Computed values

Within AM05, Al4AsP3 [P-43m, No. 215] is found to have a hole mass (harmonic mean over directions) of 0.304 m_e.
Within PBE+D3(BJ), Al2Ga4Se3S3 [Cm] is found to have a hole mass (harmonic mean over directions) of 0.394 m_e.
Within PW91, Cd8TeSe7 [P3m1] is found to have a hole mass (harmonic mean over directions) of 0.150 m_e.
In4AlGaAs6 [Cm] was studied in RPBE, where its hole mass (harmonic mean over directions) equals 0.069 m_e.
Al4As3Sb [Pmm2, No. 25] was studied in DFT (LDA) (remark: doubtful), where its hole mass (harmonic mean over directions) equals 0.363 m_e.
rock-salt strontium oxide was studied in PBE+D3(BJ), where its hole mass (harmonic mean over directions) equals 0.866 m_e.
Within DFT-PBE, zinc silicon nitride (ZnSiN2) [P3m1, No. 156] is found to have a hole mass (harmonic mean over directions) of 0.674 m_e.
Within DFT-PBEsol, AlInO3 [C2/m, No. 12] (remark: doubtful) is found to have a hole mass (harmonic mean over directions) of 5.056 m_e.